crystal & case & theory & remark & result \\
\hline
As dangling bond (backed by one Al, one Ga and one In) near the interface of Al$_{2}$O$_{3}$ on As-terminated In$_{0.5}$Ga$_{0.5}$As(001) & 1.0 Å into the In0.5Ga0.5As from interface 2, the lower As-terminated (001) face of In0.5Ga0.5As against Al2O3, total charge 0, reaction: As-H → bare As + H in a nearby bond & HISS + transition-state theory with a kT/h prefactor & one path at one site in one model; the bonds that change differ from those named; an end point may not be fully relaxed; more than one step, with one saddle converged; not checked against measurements & log₁₀ of the forward reaction rate (s⁻¹) including zero-point energy at 125 °C -3.6; log₁₀ of the forward reaction rate (s⁻¹) including zero-point energy at 400 °C 3.4 \\
a regular Si-O bond near the interface of Si4O5N2 on Si(001) & 0.7 Å into the Si from interface 1, total charge 0, reaction: Si-O + H2 → Si-H + H-O & r2SCAN + transition-state theory with a kT/h prefactor & one path at one site in one model; not checked against measurements & log₁₀ of the forward reaction rate (s⁻¹) including zero-point energy at 125 °C -2.2; log₁₀ of the forward reaction rate (s⁻¹) including zero-point energy at 400 °C 4.2; decadic logarithm of the ZPVE-corrected rate constant of the reverse reaction in s⁻¹ at 125 °C -1.2; decadic logarithm of the ZPVE-corrected rate constant of the reverse reaction in s⁻¹ at 400 °C 4.8 \\
O vacancy near the interface of SiO$_{2}$ on polar 4H-SiC surfaces & 3.1 Å into the amorphous SiO2 from interface 1, the Si face, (0001), of 4H-SiC against SiO2, total charge 0, reaction: Si-Si + H2 → Si-H + H-Si & HISS + transition-state theory with a kT/h prefactor & one path at one site in one model; not checked against measurements & log₁₀ of the forward reaction rate (s⁻¹) including zero-point energy at 125 °C -10.9; log₁₀ of the forward reaction rate (s⁻¹) including zero-point energy at 400 °C -1.0; decadic logarithm of the ZPVE-corrected rate constant of the reverse reaction in s⁻¹ at 125 °C -21.0; decadic logarithm of the ZPVE-corrected rate constant of the reverse reaction in s⁻¹ at 400 °C -6.9 \\
regular O atom near the a-Al$_{2}$O$_{3}$/a-In$_{3}$GaZn$_{2}$O$_{8}$ interface & 3.2 Å into the amorphous Al2O3 from interface 2, total charge +1, reaction: O-H → H on another O, sought towards the channel's middle & HISS + transition-state theory with a kT/h prefactor & one path at one site in one model; the bonds that change differ from those named; not checked against measurements & log₁₀ of the forward reaction rate (s⁻¹) including zero-point energy at 125 °C -1.8; log₁₀ of the forward reaction rate (s⁻¹) including zero-point energy at 400 °C 4.4 \\
O vacancy in the interfacial region between an amorphous Al$_{2}$O$_{3}$ film and the ZnO(11$\bar{2}$0) substrate & 2.3 Å into the ZnO from interface 1, total charge +1, reaction: H in the O vacancy → the vacancy + H on a nearby anion & HISS + transition-state theory with a kT/h prefactor & one path at one site in one model; not checked against measurements & log₁₀ of the forward reaction rate (s⁻¹) including zero-point energy at 125 °C -9.8; log₁₀ of the forward reaction rate (s⁻¹) including zero-point energy at 400 °C -0.3 \\
SiO$_{2}$ layer on Si$_{0.75}$Ge$_{0.25}$(001) strained to match silicon in-plane & Si dangling bond (backed by two Si and one Ge, a model of the Pb1 centre) near the interface, 1.0 Å into the Si0.75Ge0.25 from interface 1, total charge 0, reaction: Si• + HCl → Si-Cl + H & HISS + transition-state theory with a kT/h prefactor & one path at one site in one model; a route with other bond changes is lower; not checked against measurements & log₁₀ of the forward reaction rate (s⁻¹) including zero-point energy at 125 °C -6.9; log₁₀ of the forward reaction rate (s⁻¹) including zero-point energy at 400 °C 1.4; decadic logarithm of the ZPVE-corrected rate constant of the reverse reaction in s⁻¹ at 125 °C 6.2; decadic logarithm of the ZPVE-corrected rate constant of the reverse reaction in s⁻¹ at 400 °C 9.2 \\
Si dangling bond back-bonded to two N and one O near the Si$_{2}$N$_{2}$O/Si(001) interface & 3.4 Å into the amorphous Si2N2O from interface 2, total charge 0, reaction: Si-F + H2O → Si-OH + HF & RPBE + transition-state theory with a kT/h prefactor & one path at one site in one model; no saddle lies above both ends; not checked against measurements & log₁₀ of the forward reaction rate (s⁻¹) including zero-point energy at 125 °C -5.2; log₁₀ of the forward reaction rate (s⁻¹) including zero-point energy at 400 °C 2.4 \\
N DB with two Si back bonds near the Si$_{3}$N$_{4}$/Al$_{0.25}$Ga$_{0.75}$N interfaces on the polar faces & 3.3 Å into the amorphous Si3N4 from interface 1, the metal face, (0001), of Al0.25Ga0.75N against Si3N4, total charge 0, reaction: N-H + H′2 → N-H′ + HH′ & HSE06 + transition-state theory with a kT/h prefactor & one path at one site in one model; not checked against measurements & log₁₀ of the forward reaction rate (s⁻¹) including zero-point energy at 125 °C -10.0; log₁₀ of the forward reaction rate (s⁻¹) including zero-point energy at 400 °C -0.4; decadic logarithm of the ZPVE-corrected rate constant of the reverse reaction in s⁻¹ at 125 °C -10.1; decadic logarithm of the ZPVE-corrected rate constant of the reverse reaction in s⁻¹ at 400 °C -0.4 \\
V_O near the a-Al$_{2}$O$_{3}$/a-InGaZnO$_{4}$ interface & 0.6 Å into the amorphous Al2O3 from interface 1, total charge +1, reaction: H in the O vacancy → the vacancy + H on a nearby anion & HISS + transition-state theory with a kT/h prefactor & one path at one site in one model; may include a change elsewhere in the stack; not checked against measurements & log₁₀ of the forward reaction rate (s⁻¹) including zero-point energy at 125 °C -6.3; log₁₀ of the forward reaction rate (s⁻¹) including zero-point energy at 400 °C 1.8 \\
Si DB backed by three N atoms near the interface of Si$_{3}$N$_{4}$ with the polar faces of GaN & 1.0 Å into the amorphous Si3N4 from interface 2, the N face, (000-1), of GaN against Si3N4, total charge 0, reaction: Si• + H2 → Si-H + H & r2SCAN + transition-state theory with a kT/h prefactor & one path at one site in one model; not checked against measurements & log₁₀ of the forward reaction rate (s⁻¹) including zero-point energy at 125 °C 7.7; log₁₀ of the forward reaction rate (s⁻¹) including zero-point energy at 400 °C 10.1 \\
regular near-interface Si-Si bond in a nitrided-SiO$_{2}$/Si(001) stack & 1.2 Å into the Si from interface 1, total charge 0, reaction: Si-Si + HF → Si-F + H-Si & r2SCAN + transition-state theory with a kT/h prefactor & one path at one site in one model; not checked against measurements & log₁₀ of the forward reaction rate (s⁻¹) including zero-point energy at 125 °C -4.0; log₁₀ of the forward reaction rate (s⁻¹) including zero-point energy at 400 °C 3.1; decadic logarithm of the ZPVE-corrected rate constant of the reverse reaction in s⁻¹ at 125 °C -8.4; decadic logarithm of the ZPVE-corrected rate constant of the reverse reaction in s⁻¹ at 400 °C 0.5 \\
O vacancy near the interface of monoclinic-phase HfO$_{2}$(001) on an amorphous SiO$_{2}$ layer & 0.5 Å into the monoclinic HfO2 from interface 2, total charge +1, reaction: H in the O vacancy → the vacancy + H on a nearby anion & r2SCAN + transition-state theory with a kT/h prefactor & one path at one site in one model; not checked against measurements & log₁₀ of the forward reaction rate (s⁻¹) including zero-point energy at 125 °C -17.9; log₁₀ of the forward reaction rate (s⁻¹) including zero-point energy at 400 °C -5.1; decadic logarithm of the ZPVE-corrected rate constant of the reverse reaction in s⁻¹ at 125 °C 10.3; decadic logarithm of the ZPVE-corrected rate constant of the reverse reaction in s⁻¹ at 400 °C 11.6 \\
V_O near the a-SiO$_{2}$/a-InGaZnO$_{4}$ interface & 6.4 Å into the amorphous InGaZnO4 from interface 1, total charge 0, reaction: the O vacancy + H2 → 2 H on its cations & HISS + transition-state theory with a kT/h prefactor & one path at one site in one model; the reactants have a lower arrangement; not checked against measurements & log₁₀ of the forward reaction rate (s⁻¹) including zero-point energy at 125 °C 10.4; log₁₀ of the forward reaction rate (s⁻¹) including zero-point energy at 400 °C 11.7 \\
O vacancy near the interface between amorphous HfO$_{2}$ and monolayer WS$_{2}$, HfO$_{2}$ on top & 1.1 Å into the amorphous HfO2 from interface 1, total charge +2, reaction: H in the O vacancy + H on a nearby anion → the vacancy + H2 & HISS + transition-state theory with a kT/h prefactor & one path at one site in one model; may include a change elsewhere in the stack; the reactants have a lower arrangement; not checked against measurements & log₁₀ of the forward reaction rate (s⁻¹) including zero-point energy at 125 °C -1.3; log₁₀ of the forward reaction rate (s⁻¹) including zero-point energy at 400 °C 4.7 \\
threefold-coordinated Ga atom with one dangling bond and three N neighbours, near the interface between Al$_{2}$O$_{3}$ and Al$_{0.25}$Ga$_{0.75}$N(0001) & 0.9 Å into the Al0.25Ga0.75N from interface 1, the Ga face, (0001), of Al0.25Ga0.75N against Al2O3, total charge 0, reaction: Ga-H + H′2 → Ga-H′ + HH′ & HISS + transition-state theory with a kT/h prefactor & one path at one site in one model; not checked against measurements & log₁₀ of the forward reaction rate (s⁻¹) including zero-point energy at 125 °C -2.4; log₁₀ of the forward reaction rate (s⁻¹) including zero-point energy at 400 °C 4.1; decadic logarithm of the ZPVE-corrected rate constant of the reverse reaction in s⁻¹ at 125 °C -7.0; decadic logarithm of the ZPVE-corrected rate constant of the reverse reaction in s⁻¹ at 400 °C 1.4 \\
dangling bond on a Si atom with two Si-Ge bonds and one Si-Si bond near the interface of a HfO$_{2}$/SiO$_{2}$ gate stack on Si$_{0.75}$Ge$_{0.25}$(001) pseudomorphically strained to Si & 0.6 Å into the Si0.75Ge0.25 from interface 4, the lower (001) face of Si0.75Ge0.25 against SiO2, total charge 0, reaction: Si• + NH3 → Si-NH2 + H & r2SCAN + transition-state theory with a kT/h prefactor & one path at one site in one model; the bonds that change differ from those named; the released atom ends up bonded, not free; not checked against measurements & log₁₀ of the forward reaction rate (s⁻¹) including zero-point energy at 125 °C 0.1; log₁₀ of the forward reaction rate (s⁻¹) including zero-point energy at 400 °C 5.6; decadic logarithm of the ZPVE-corrected rate constant of the reverse reaction in s⁻¹ at 125 °C 8.1; decadic logarithm of the ZPVE-corrected rate constant of the reverse reaction in s⁻¹ at 400 °C 10.3 \\